Calculations on a molybdenum-on-indium substitution in w-indium mononitride (net charge +3 e) with PBEsol (remark: from a small supercell, whose images affect the defect strongly; the host's gap nearly or wholly closes in this functional) yield a smallest eigenvalue of the on-site force-constant matrix of Mo of 36.2 eV/Å², an on-site IFC of Mo (intermediate axis) of 37.0 eV/Å² and an on-site IFC of Mo (stiffest axis) of 37.0 eV/Å².